Simulation summary

Formula & Case & Functional & Remark & Result \\
\hline
reaction cyclo[CH2CH2CHCHCH]* → CpH* + H* on Mo/N-terminated β-Mo2N(001) & - & RPBE//rev-vdW-DF2 & not checked against measurements & reaction energy with each species adsorbed separately -0.29 eV \\
zinc-blende Si0.5Ge0.5 & P-vacancy pair (P_Ge–v_Si), an ordered alloy, charge -2, spin 1/2, about Cs symmetry, nucleus: Si with 4 Ge at 2.40 Å, 6.24 Å from the atom with the most spin, mean of 2 alike & r2SCAN on HSE06 geometries & the isotropic part lacks core polarization & ²⁹Si isotropic hf coupling (A_xx + A_yy + A_zz)/3 -7.88 MHz; anisotropic ²⁹Si hyperfine constant b (A∥ = a + 2b) -1.00 MHz \\